CaCd3O4 [Cmmm], (201) surface by the study of adsorption in HSE06 (starting from r²SCAN's structures) => adsorption energy of F by HSE06 1.56 eV
In₂Sc₄O₉(0001) surface [P-3c1, no. 165] by the study of adsorption in HSE06 (starting from r²SCAN's structures) => adsorption energy of F by HSE06 0.953 eV
BaSrO₄(100) surface [C2/m, no. 12], slab: large by the study of adsorption in HSE06 (starting from r²SCAN's structures) => adsorption energy of F by HSE06 0.761 eV
calcium scandium oxide(010) surface [Pnma, no. 62] by the study of adsorption in HSE06 (starting from r²SCAN's structures) => adsorption energy of F by HSE06 -0.156 eV
ZrCa₂O₄(010) surface [Pbam, no. 55] by the study of adsorption in HSE06 (starting from r²SCAN's structures) => adsorption energy of F by HSE06 0.83 eV
BST 50/50(100) surface [I4mm, no. 107] by the study of adsorption in HSE06 (starting from r²SCAN's structures) => adsorption energy of F by HSE06 0.53 eV
Lu₄Ba₃O₉(01-12) surface [R32, no. 155] by the study of adsorption in HSE06 (starting from r²SCAN's structures) => adsorption energy of F by HSE06 -0.05 eV
pyrochlore LHO(110) surface by the study of adsorption in HSE06 (starting from r²SCAN's structures) => adsorption energy of F by HSE06 -1.689 eV
AlBa₃O₅(101) surface [I4/mcm, no. 140] by the study of adsorption in HSE06 (starting from r²SCAN's structures) => adsorption energy of F by HSE06 -0.09 eV
Ba2ZnO3 [C2/c], (10-1) surface by the study of adsorption in HSE06 (starting from r²SCAN's structures) => adsorption energy of F by HSE06 0.35 eV